First-principles data

GGA-PBEsol gives a lone Pt atom adsorbed on Cu(100) with both in-plane lattice constants expanded by 3% (remark: not checked against measurements) an Ed (hopping, easiest direction) of 1.115 eV and an Ea (exchange mechanism, adatom with surface atom) of 0.491 eV.

r2SCAN+rVV10 predicts that a single Mn adatom on Pt(111) under 1.5% of biaxial tension (remark: not checked against measurements; the slab's magnetism may be an artefact) has an Ed (hopping, easiest direction) of 0.149 eV.

r2SCAN+rVV10 gives a single Ni adatom on two layers of pseudomorphic Ni on Ru(0001) (remark: not checked against measurements; a lower route may have been missed; it's partly embedded in the top layer; the added element's arrangement is assumed) an Ed (hopping, easiest direction) of 0.214 eV and an Ea (exchange mechanism, adatom with surface atom) of 0.127 eV.